[r2SCAN+rVV10] trigonal AgV2S4 (P3m1): plasma frequency = 1.36 eV, r.m.s. Fermi speed = 2.01 ×10⁵ m/s, electrical resistivity times electron MFP = 53.8 ×10⁻¹⁶ Ω m², minimum unscreened plasma frequency = 0.24 eV, maximum Drude plasma frequency = 1.66 eV, ρλ product along the best axis = 36.2 ×10⁻¹⁶ Ω m²
[r²SCAN] tetragonal HfPd9Cu2 (P4/mmm): calculated energy gap = 0.00 eV
[r2SCAN+U+rVV10] monoclinic RbMgVI6 (C2): magnetisation μ_0M = 0.063 T
[r²SCAN] orthorhombic NdPtSn (Pnma): interband ε_2 at 0.5 eV = 40, interband ε_2 at 0.75 eV = 27, interband ε_2 at 1 eV = 25, interband ε_2 at 1.25 eV = 24, interband ε_2 at 1.5 eV = 18, interband ε_2 at 2 eV = 12
[r²SCAN] tetragonal HfTi4Ir5 (P4/mmm): volume per atom = 15.3 Å^3/atom
[r2SCAN+rVV10] La2AgBi4 (P-4m2): N(E_F) including spin-orbit coupling = 0.49 per eV per atom
[r2SCAN+U] Sr2LuCrO6 (C2/m): density-of-states mass of conduction electrons = 3.0 m0, 300 K effective density of conduction-band states N_C = 1.3e+20 per cm³, energy separation to the next conduction band of the same spin = 0.00 eV, energy separation to the opposite-spin conduction band minimum = 0.96 eV, valence-band hole effective mass = 4.1 m0, m_h* (DOS) = 4.6 m0
[r²SCAN] orthorhombic Ti2MnRh3 (Cmmm) (remark: metallic, and in good metals electrons carry most of the heat): ratio of bulk to shear moduli (K/G) = 3.02, longitudinal wave speed c_L = 5.67 km s⁻¹, v_t = 2.72 km s⁻¹, mean sound velocity v_m = 3.06 km s⁻¹, θ_Debye = 373 K, κ_ph,min = 1.0 W m⁻¹ K⁻¹